According to r2SCAN+rVV10, the reaction In* + 3 F* + 2 CO(g) → In vacancy + InF3(CO)2(g) at a top In atom (originally bonded to 3 O and 3 F) on surface-fluorinated bixbyite In2O3(111) (F coverage: 3.4 atoms/nm²) (1.78 nm² cell) (remark: not checked against measurements) has an overall energy of reaction per atom etched of 5.63 eV. At the r2SCAN+rVV10 level, the reaction Zr* + 4 F* + NH3(g) → Zr vacancy + ZrF4(NH3)(g) at a top Zr atom (originally bonded to already come out onto the surface, 6.4 Å from its site, and has 6 F) on fluorinated m-ZrO2(-111), F areal density 18.0 × 10¹⁴ cm⁻² (in a rebuilt form of the surface, 1.33 nm² cell) (remark: not checked against measurements; the surface has many rebuilt forms, and lower ones may exist; the surface is metastable, as it has a lower form) shows an overall energy of reaction per atom etched of 1.47 eV. According to r2SCAN+rVV10, the reaction Hf* + 4 F* + 4 Al(CH3)3(g) → Hf vacancy + Hf(CH3)4(g) + 4 AlF(CH3)2(g) at a top Hf atom (originally bonded to 5 F and 1 O) on amorphous HfO2 with 6.7 F/nm² (1.19 nm² cell) (remark: this method missed its lab check on which materials etch; one patch of a glass that a learned potential made; the surface is metastable, as it has a lower form) has an overall energy of reaction per atom etched of 5.49 eV. According to HSE06-D3(BJ)//r2SCAN+rVV10, the reaction Zn* + 2 F* + CH3OH(g) → Zn vacancy + ZnF(OCH3)(g) + HF(g) at a top Zn atom (originally bonded to 5 F) on (110) facet of ZnF2 (1.65 nm² cell) (remark: r2SCAN+rVV10 missed its lab check on which materials etch) has an overall energy of reaction per atom etched of 3.95 eV. At the r2SCAN+rVV10 level, the etch reaction MgCl2(s) + 2 Hhfac(g) → Mg(hfac)2(g) + 2 HCl(g) of crystalline MgCl2 (space group R-3m) shows an overall energy of reaction per atom etched of 1.23 eV. At the rev-vdW-DF2//r2SCAN+rVV10 level, the reaction Al* + 3 F* + 3 HCl(g) → AlCl3(g) + 3 HF(g) at the added Al atom (originally bonded to 5 F) on α-AlF3(01-12) with one extra AlF3 formula unit (1.92 nm² cell) (remark: r2SCAN+rVV10 missed its lab check on which materials etch) shows an overall energy of reaction per atom etched of 3.57 eV. At the rev-vdW-DF2//r2SCAN+rVV10 level, the reaction Zr* + 4 F* + 3 SiCl4(g) → Zr vacancy + ZrFCl3(g) + 3 SiFCl3(g) at a top Zr atom (originally bonded to 6 F) on amorphous ZrF4 model (1.39 nm² cell) (remark: r2SCAN+rVV10 missed its lab check on which materials etch; one site of one small amorphous model) shows an overall energy of reaction per atom etched of 1.63 eV. At the ωB97M-V//r2SCAN+rVV10 level, the reaction Al* + 3 F* + CF3COOH(g) → Al vacancy + AlF2(CF3COO)(g) + HF(g) at a top Al atom (originally bonded to 3 O and 3 F) on fluorinated α-Al2O3(0001), with 15.3 F per nm² (1.37 nm² cell) (remark: r2SCAN+rVV10 missed its lab check on which materials etch) shows an overall energy of reaction per atom etched of 4.46 eV. According to RPBE//r2SCAN+rVV10, the reaction Zr* + 4 F* + 3 H2(g) → Zr vacancy + ZrH3F(g) + 3 HF(g) at a top Zr atom (originally bonded to 6 F) on β-ZrF4 (100) facet (1.54 nm² cell) (remark: r2SCAN+rVV10 missed its lab check on which materials etch) has an overall energy of reaction per atom etched of 7.33 eV. According to RPBE//r2SCAN+rVV10, the reaction Cu* + 2 Cl* + 2 THF(g) → Cu vacancy + CuCl2(THF)2(g) at a top Cu atom (originally bonded to 4 Cl) on (001) facet of CuCl2 (1.67 nm² cell) (remark: not checked against measurements; a lower magnetic state may exist; its electronic state is in doubt) has an overall energy of reaction per atom etched of 0.91 eV. According to RPBE//r2SCAN+rVV10, the reaction Ga* + 3 F* + 2 SiH4(g) → Ga vacancy + GaH2F(g) + 2 SiH3F(g) at a top Ga atom (originally bonded to 3 F and 2 O) on fluorine-passivated β-Ga2O3(010) with 11.6 fluorine atoms per nm² (1.37 nm² cell) (remark: r2SCAN+rVV10 missed its lab check on which materials etch; the surface is metastable, as it has a lower form) has an overall energy of reaction per atom etched of 1.10 eV. At the r2SCAN+rVV10 level, the reaction Ba* + 2 F* + 2 PEt3(g) → Ba vacancy + BaF2(PEt3)2(g) at a top Ba atom (originally bonded to 7 F) on (111) facet of BaF2 (1.48 nm² cell) (remark: not checked against measurements) shows an overall energy of reaction per atom etched of 4.68 eV.